First-principles data

Within ωB97M-V/SMD//B3LYP-D4, the SiH(GeH$_3$)(OH)–H molecule in an aqueous medium (reactant state, dash marks the bond to be attacked) is found to have a Si(central)–H(leaving) Wiberg index of 0.93, an IAO atomic charge at the Si centre of 0.92 e, an IAO atomic charge on the departing H atom of -0.16 e, an ε$_{HOMO}$ of -9.682 eV and an orbital energy of the possibly diffuse LUMO of 0.951 eV.
Within ωB97M-V/SMD//B3LYP-D4, the second intermediate in the aqueous cleavage of the Si-H bond of SiF3-H by F⁻ with NH4⁺ (3 further explicit waters, etchant at 1 mol/L, its parts already together, associative path; at this point: adduct) is found to have a Si(central)–H(leaving) Wiberg index of 0.78, an IAO atomic charge at the Si centre of 1.75 e, an IAO atomic charge on the departing H atom of -0.31 e and a bond order (Wiberg) of the new Si–O linkage of 0.35.
the intermediate in the aqueous oxidation of the Si-H bond of Si-H on the dimer of a nine-atom cage cut from Si(100) and capped with H (a cluster model of silicon) by ClO⁻ (3 further explicit waters, etchant at 1 mol/L, multistep oxidation; at this point: adduct) was studied in ωB97M-V/SMD//B3LYP-D4, where its Si(central)–H(leaving) Wiberg index equals 0.89, its IAO atomic charge at the Si centre equals 0.34 e, its IAO atomic charge on the departing H atom equals -0.14 e and its bond order (Wiberg) of the new Si–O linkage equals 0.34.